DFT results

Task: estimate the PBEsol result for Rb2SrSn2S4 [C2/m].
Answer: CBM effective mass 0.39 m_e

Q: What does MS-PBEl give for Al2SiS [I-42d]?
A: The CBM effective mass is 0.35 m_e.

Q: What does r²SCAN give for In4GaP5 [I-4]?
A: The CBM effective mass is 0.08 m_e.

Task: estimate the PBEsol result for PbB2O3F2 [P31m].
Answer: CBM effective mass 0.96 m_e

Q: What does PBEsol give for TeSO4 [Ima2]?
A: The CBM effective mass is 0.59 m_e.

Task: estimate the r²SCAN result for MgPbP2 [I-42d].
Answer: CBM effective mass 0.10 m_e

Task: estimate the LDA result for BaSr3S4 [P63/mmc].
Answer: CBM effective mass 0.53 m_e

Q: What does r²SCAN give for Be6CdHgS8 [F-43m]?
A: The CBM effective mass is 0.23 m_e.